Computed values

crystal	space group	method	modulus of rigidity (Hill average) [GPa]	VRH-averaged elastic modulus E [GPa]
yttrium titanium oxide (Y$_3$TiO$_6$)	Cm	MACE-MPA-0 (machine-learned potential)	55.67	145.7